TaNbMo2 (P4/mmm), W substituting for Ta, 1 in 8 | PBEsol | ΔE_sub: 0.21 eV
InBi2S4I (C2/m, #12), Cl dopant on a S site (Cl_S) (next to 1 Bi and 2 In), site fraction 1/24 | PBEsol | ΔE_sub: 0.06 eV
Zn2TiMg (P4/mmm, #123), In dopant on a Zn site (In_Zn), site fraction 1/16 | optB88-vdW (remark: doubtful: it includes the strain energy of another functional's geometry) | ΔE_sub: 0.29 eV
TaLaBa2O6 (R-3, #148), Bi dopant on a Ba site (Bi_Ba), site fraction 1/6 | mBEEF (remark: doubtful: it includes the strain energy of another functional's geometry) | ΔE_sub: 6.35 eV
ordered PbSe0.5Te0.5 (R3m, #160), P dopant on a Se site (P_Se), site fraction 1/7 | LDA (remark: doubtful: it includes the strain energy of another functional's geometry) | ΔE_sub: 1.76 eV
NaMgLaWO6 (C2/m), Sr substituting for Na, 1 in 4 | MS-PBEl (remark: doubtful: it includes the strain energy of another functional's geometry) | ΔE_sub: -0.98 eV
MgCaBa (I4mm, #107), Zn dopant on a Mg site (Zn_Mg), site fraction 1/9 | PBEsol | ΔE_sub: -0.15 eV
MoNb2Zr3N6 (P3m1, #156), Ta dopant on a Nb site (Ta_Nb) (site 2 of 2), site fraction 1/8 | PBEsol | ΔE_sub: 0.06 eV
L21 AlCo2Ta, W dopant on an Al site (W_Al), site fraction 1/8 | OFR2 (remark: doubtful: it includes the strain energy of another functional's geometry) | ΔE_sub: 2.33 eV
CdZn2SeTe2 (Cm), As substituting for Te (next to 2 Cd and 2 Zn), 1 in 12 | HSE06 (remark: doubtful: it includes the strain energy of another functional's geometry) | ΔE_sub: 1.71 eV
Pd7La (Fm-3m, #225), Zr dopant on a La site (Zr_La), site fraction 1/4 | PET-OMat-S (machine-learned potential) | ΔE_sub: -0.18 eV
Al2Sc6O (Fm-3m, #225), S dopant on an O site (S_O), site fraction 1/4 | r2SCAN+rVV10 | ΔE_sub: 3.29 eV
IrPTe (Pbca), Sn substituting for P, 1 in 8 | r2SCAN | ΔE_sub: 1.69 eV
LaTiPO (P4/nmm), Zr substituting for La, 1 in 8 | r2SCAN+SOC | ΔE_sub: 1.28 eV
rock-salt strontium oxide (Fm-3m, #225), Ta dopant on a Sr site (Ta_Sr), site fraction 1/16 | LDA (remark: doubtful: it includes the strain energy of another functional's geometry) | ΔE_sub: 3.85 eV
CdAg2SiSe2Te2 (Fmm2, #42), Bi dopant on a Te site (Bi_Te), site fraction 1/8 | SG4 (remark: doubtful: it includes the strain energy of another functional's geometry) | ΔE_sub: 1.13 eV
Au3Ni (C2/m, #12), Zn dopant on a Ni site (Zn_Ni), site fraction 1/8 | r2SCAN (remark: doubtful: it includes the strain energy of another functional's geometry) | ΔE_sub: -0.88 eV
Cr3Mn3Te8 (R-3m), Mg substituting for Mn (6-fold site), 1 in 6 | PBEsol | ΔE_sub: -1.52 eV
InZnGeAs3 (Cm, #8), Cu dopant on a Zn site (Cu_Zn), site fraction 1/6 | HSE06 (remark: doubtful: it includes the strain energy of another functional's geometry) | ΔE_sub: 1.15 eV
Zn2BiSbO6 (R-3), Se substituting for O, 1 in 18 | SevenNet-0 (machine-learned potential) | ΔE_sub: 2.73 eV
PdNaKSe2 (Cmc21, #36), Ag dopant on a Pd site (Ag_Pd), site fraction 1/6 | r2SCAN+rVV10 | ΔE_sub: 0.98 eV
Zr5FeSb3 (P63/mcm), Mn substituting for Fe, 1 in 4 | r2SCAN (remark: doubtful) | ΔE_sub: 0.30 eV
D8m pentamolybdenum trisilicide, Al dopant on a Si site (Al_Si) (next to 8 Mo and 2 Si), site fraction 1/18 | HSE06 (remark: doubtful: it includes the strain energy of another functional's geometry) | ΔE_sub: 0.61 eV
infinite-layer CuCaO2, K dopant on a Ca site (K_Ca), site fraction 1/8 | r2SCAN | ΔE_sub: 4.20 eV
ordered TiP0.5Sb0.5 (P63/mmc, #194), Sn dopant on a Sb site (Sn_Sb), site fraction 1/8 | PET-OMat-S (machine-learned potential) | ΔE_sub: 0.54 eV
In2SnTe (I-42d), Zn substituting for In, 1 in 16 | mBEEF (remark: doubtful: it includes the strain energy of another functional's geometry) | ΔE_sub: 0.63 eV
Th2Pd2In (P4/mbm), Mg substituting for In, 1 in 6 | r2SCAN | ΔE_sub: 0.76 eV
VNb2ZrN4 (Pmm2, #25), W dopant on a Nb site (W_Nb) (site 1 of 2), site fraction 1/8 | PBEsol | ΔE_sub: 1.69 eV
ordered Ge0.6Si0.4 (I-4m2, #119), Al dopant on a Si site (Al_Si) (site 1 of 2), site fraction 1/20 | r2SCAN | ΔE_sub: 0.41 eV
yttrium disilicide (P6/mmm, #191), vanadium dopant on a Si site, site fraction 1/24 | SevenNet-l3i5 (machine-learned potential) | ΔE_sub: 0.06 eV
Al4NiPt2Ru (I4/mmm, #139), Au dopant on a Ni site (Au_Ni), site fraction 1/4 | PBEsol | ΔE_sub: 0.74 eV
Cs3SO4F (P-43m), Cl substituting for F, 1 in 4 | LDA (remark: doubtful: it includes the strain energy of another functional's geometry) | ΔE_sub: 2.06 eV